{"formula": "PdPtCo3", "sg": "R3m, #160", "case": "(11-20) surface plane, 7.9 Å slab", "xc": "DFT-r2SCAN", "net spin moment [μB/atom]": 1.31}